First-principles data

* Ti2TaMoNb2C6 (C2), -0.5% biaxial strain in the (001) plane: PBEsol N(E) within ~0.4 eV of E_F 0.339 states/eV per atom, E(ε) − E(0) 1.026 meV atom⁻¹, average in-plane stress (σ_xx + σ_yy)/2 (tensile > 0) -3.192 GPa
* intermetallic CaYIr2Rh2 (Imm2): PBEsol K_0 180 GPa
* AgAlSiS4 (I-4), +0.5% biaxial strain in the (001) plane: MACE-MPA-0 (machine-learned potential) E(ε) − E(0) 0.139 meV atom⁻¹, average in-plane stress (σ_xx + σ_yy)/2 (tensile > 0) 0.201 GPa
* TaNbMn (Imma): HSE06 (remark: doubtful) E_f 0.27 eV atom⁻¹
* ZnSiN2 (R-3m), +1% uniaxial strain along [11-20]: PET-OMat-S+D3(BJ) (machine-learned potential) average volume per atom 8.6 Å³/atom
* AgInSiSe4 (I-4): r2SCAN E_f -0.54 eV atom⁻¹
* ordered Sn0.75Ge0.25Se (Cm): HSE06 (remark: doubtful: it includes the strain energy of another functional's geometry) formation energy referenced to the I4/m phases of GeSe and SnSe 5.840 meV atom⁻¹
* intermetallic ZrCrAu8 (P4/m), on the lattice of ZrTiAu8: r2SCAN (remark: without LO-TO splitting) top zone-centre optical mode 179 1/cm